DFT results

Crystal, Case, Theory, Remark, Segregation energy from a substitutional site in bulk Ir (negative if bound) (most stable site) [eV]
sulfur impurity at the CSL Σ3 (112)[1-10] symmetric tilt boundary in face-centred cubic iridium, A = 0.72 nm² per solute, GGA-PBEsol, the same calculation in r2SCAN missed its lab check, -1.12